First-principles data

At the r2SCAN meta-GGA level, Mg2In2S5 (P-3m1) shows a calculated density of 3.55 g/cc, a formation energy ΔE_cp relative to the most competing phases of 33 meV atom⁻¹ and a crystal binding energy relative to isolated atoms of 3.71 eV/atom.
According to r2SCAN+rVV10, Cu3Au-type MnNi3 has a calculated density of 8.68 g/cc, a formation energy ΔE_cp relative to the most competing phases of -35 meV atom⁻¹, a crystal binding energy relative to isolated atoms of 4.75 eV/atom and a density of states at the Fermi level of 0.43 per eV per atom.
According to r2SCAN+rVV10, Nb3Ga2 (P4/mbm) has a calculated density of 8.36 g/cc, a formation energy ΔE_cp relative to the most competing phases of -35 meV atom⁻¹, a crystal binding energy relative to isolated atoms of 5.74 eV/atom and a density of states at the Fermi level of 0.36 per eV per atom.
According to r2SCAN+rVV10, Y2SnI2 (R-3m) has a calculated density of 5.22 g/cc, a formation energy ΔE_cp relative to the most competing phases of -27 meV atom⁻¹ and a crystal binding energy relative to isolated atoms of 4.33 eV/atom.